Simulation summary

Crystal; Space group; System; Functional; Remark; Result
amorphous InGaZnO4 cooled from the melt at 3 K/ps; -; metal atom (of those within 4 Å) whose 1s level changes most at interstitial H (charge +1); r2SCAN ΔSCF; "not checked against measurements; a learned potential made the glass; without the cell's charged background, about 0.2 eV higher per unit of positive charge; most sites include a lasting rearrangement of the glass"; "core-level Zn 2p binding-energy shift (relative to its element's mean in the defect-free film, mean over 6 sites where that is Zn) 0.18 eV; core-level Zn 2p binding-energy shift (relative to its element's mean in the defect-free film, lowest of 6 sites where that is Zn) -0.19 eV; core-level Zn 2p binding-energy shift (relative to its element's mean in the defect-free film, highest of 6 sites where that is Zn) 0.70 eV"
wurtzite ZnO; P63mc; K on Zn's site, charge -1, atom: Zn with 4 O at 1.98 to 2.04 Å, 5.0 Å from the defect; PBEsol ΔSCF on r2SCAN geometries; such values missed their lab check, which had only other elements; core-level Zn 2p binding-energy shift (relative to the perfect crystal) -0.41 eV
a-InZnO (In:Zn = 1:3); -; "metal with a share of the trapped electrons at an O vacancy holding one H (charge -1; with two electrons trapped on metals)"; HSE06 ΔSCF on r2SCAN geometries; "not checked against measurements; a learned potential made the glass; without the cell's charged background, about 0.2 eV higher per unit of positive charge; most sites may ionize in a larger cell; some sites include a lasting rearrangement of the glass; most sites are probably less stable than at charge +1"; "core-level Zn 2p binding-energy shift (relative to its element's mean in the defect-free film, mean over the 4 sites where it's bonded to 2 O) 0.30 eV; core-level Zn 2p binding-energy shift (relative to its element's mean in the defect-free film, mean over the 6 sites where it's bonded to 3 O) -0.14 eV"
amorphous InGaZnO4 capped with amorphous HfO2; -; "Zn atom (bonded to 4 O at 1.89 to 2.14 Å; 2.4 Å from the defect's centre; 6.8 Å into the amorphous InGaZnO4 from the interface) at an O vacancy (charge +2; 6.5 Å into the amorphous InGaZnO4 from the interface) in a stack"; r2SCAN ΔSCF on HSE06 geometries; "atoms' shifts narrowly missed their lab check; one small model of the interface"; core-level Zn 2p binding-energy shift (relative to the mean line inside the amorphous InGaZnO4 without the defect) 0.96 eV
a-InGaZnO (In:Ga:Zn = 1:1:4); -; "Zn atom (neighbours O at 1.96, 1.98, 1.99 and 2.01 Å; nearest metal Zn at 2.89 Å; 2.5 Å from the defect) at interstitial H (charge +1; as a hydroxyl; nearest metals Zn at 2.3 Å, Zn at 2.5 Å, Zn at 2.5 Å, In at 2.6 Å and Ga at 2.7 Å)"; r2SCAN ΔSCF; "not checked against measurements; a learned potential made the glass; without the cell's charged background, about 0.2 eV higher per unit of positive charge"; core-level Zn 2p binding-energy shift (relative to its element's mean in the defect-free film) 0.37 eV
a-InZnO (In:Zn = 1:1); -; "Zn atom (neighbours O at 1.96, 1.97, 2.03, 2.09 and 2.35 Å; nearest metal Zn at 2.95 Å; 2.41 Å from the defect) at interstitial H (charge +1; as a hydroxyl; nearest metals Zn at 2.2 Å, Zn at 2.4 Å, Zn at 2.5 Å, In at 2.6 Å and In at 2.7 Å)"; r2SCAN ΔSCF; "not checked against measurements; a learned potential made the glass; includes a lasting rearrangement of the glass; without the cell's charged background, about 0.2 eV higher per unit of positive charge"; core-level Zn 2p binding-energy shift (relative to its element's mean in the defect-free film) -0.21 eV
amorphous InGaZnO4 capped with amorphous SiO2; -; "Zn atom (bonded to 4 O at 1.94 to 2.05 Å; 0.1 Å into the amorphous InGaZnO4 from the interface) in a stack"; r2SCAN ΔSCF on HSE06 geometries; "atoms' shifts narrowly missed their lab check; one small model of the interface"; core-level Zn 2p binding-energy shift (relative to the mean line inside the amorphous InGaZnO4) 0.35 eV
a-InGaZnO (In:Ga:Zn = 2:2:1); -; "Zn atom (with a share of the trapped electrons; neighbours O at 1.92, 1.96 and 2.33 Å; nearest metal In at 2.61 Å; 2.41 Å from the defect) at interstitial H (charge -1; as a hydroxyl; nearest metals Zn at 2.4 Å, In at 2.7 Å, In at 2.8 Å, Ga at 2.9 Å and In at 3.1 Å)"; HSE06 ΔSCF on r2SCAN geometries; "not checked against measurements; a learned potential made the glass; metals trap two of the electrons, and in HSE06 such forms are almost never as stable as charge +1; without the cell's charged background, about 0.2 eV higher per unit of positive charge"; core-level Zn 2p binding-energy shift (relative to its element's mean in the defect-free film) -0.31 eV
amorphous In-Ga-Zn oxide (In:Ga:Zn = 3:1:2); -; "Zn atom (neighbours O at 1.95, 1.99, 2.00, 2.07 and 2.46 Å; nearest metal Ga at 2.94 Å; 2.47 Å from the defect) at interstitial H (charge +1; as a hydroxyl; nearest metals Zn at 2.5 Å, Ga at 2.5 Å, In at 2.6 Å, In at 2.8 Å and In at 2.9 Å)"; HSE06 ΔSCF on r2SCAN geometries; "not checked against measurements; a learned potential made the glass; without the cell's charged background, about 0.2 eV higher per unit of positive charge"; core-level Zn 2p binding-energy shift (relative to its element's mean in the defect-free film) 0.39 eV
a-InGaZnO (In:Ga:Zn = 2:1:1); -; "Zn atom (neighbours O at 1.91, 1.93 and 1.99 Å; H at 1.66 Å; nearest metal Zn at 2.74 Å; 1.66 Å from the defect) at an O vacancy holding one H (charge -1; as H on metal; the missing O was bonded to 2 In and 2 Zn; nearest metals Zn at 1.5 Å, Zn at 2.1 Å, In at 2.5 Å, In at 2.5 Å and In at 2.9 Å)"; HSE06 ΔSCF on r2SCAN geometries; "not checked against measurements; a learned potential made the glass; it may ionize in a larger cell; metals trap two of the electrons, and in HSE06 such forms are almost never as stable as charge +1; includes a lasting rearrangement of the glass; without the cell's charged background, about 0.2 eV higher per unit of positive charge"; core-level Zn 2p binding-energy shift (relative to its element's mean in the defect-free film) -0.13 eV
a-InZnO (In:Zn = 5:1); -; "Zn atom (neighbours O at 1.94, 1.98 and 2.05 Å; H at 1.73 Å; nearest metal Zn at 3.07 Å; 1.73 Å from the defect) at an O vacancy holding two H (charge +2; as one H on metal and a hydroxyl; the missing O was bonded to 4 In and 1 Zn; nearest metals Zn at 2.0 Å, In at 2.3 Å, In at 2.6 Å, In at 2.7 Å and In at 2.8 Å)"; r2SCAN ΔSCF; "not checked against measurements; a learned potential made the glass; without the cell's charged background, about 0.2 eV higher per unit of positive charge"; core-level Zn 2p binding-energy shift (relative to its element's mean in the defect-free film) 0.47 eV
a-InZnO (In:Zn = 1:2); -; "Zn atom (neighbours O at 1.91, 1.94 and 1.95 Å; H at 1.70 Å; nearest metal In at 2.87 Å; 1.7 Å from the defect) at an O vacancy holding one H (charge -1; as H on metal; the missing O was bonded to 2 In and 2 Zn; nearest metals Zn at 1.9 Å, Zn at 2.0 Å, In at 2.2 Å, In at 2.4 Å and Zn at 3.3 Å)"; LAK ΔSCF on r2SCAN geometries; "not checked against measurements; a learned potential made the glass; it may ionize in a larger cell; metals trap two of the electrons, and in HSE06 such forms are almost never as stable as charge +1; without the cell's charged background, about 0.2 eV higher per unit of positive charge"; core-level Zn 2p binding-energy shift (relative to its element's mean in the defect-free film) 0.12 eV